At the DFT-HSE06 level, antifluorite dilithium telluride (+2.4% uniaxial strain along [111], other dimensions held) shows a calculated lowest direct band-gap energy E_dir of 3.827 eV.